DFT results

Within HSE06 ΔSCF on r2SCAN+rVV10 geometries, a surface Al atom (bonded to 3 N, and to F of the adsorbate; 0.2 Å above the adsorbate-free surface's top heavy atom) beside reacted NF3 (split into N (on N) and 3 × F (on Al)) on pristine AlN(10-10) (adsorption density 1.08 nm⁻²) (remark: its lab check passed, but had no case like this; its calibration, in a metal, may not carry over; other products may be lower) is found to have a binding energy E_b of the aluminum 2p3/2 level with respect to the vacuum level of the surface without adsorbates (calibrated to one measured line) of 77.20 eV.